[HSE] Al1 N1, Co on the Al site (Co_Al), charge 0, spin 2, about Cs symmetry, nucleus: Al with 4 N at 1.88 to 1.90 Å, 3.09 Å from the atom with the most spin: quadrupole coupling eQVzz/h of ²⁷Al = 1.82 MHz, field-gradient asymmetry η = 0.11, net spin on the atom (in its Voronoi cell) = 0.007 electrons, net s spin on the atom (in its PAW sphere) = 0.001 electrons, net p spin on the atom (in its PAW sphere) = 0.003 electrons, net d spin on the atom (in its PAW sphere) = 0.002 electrons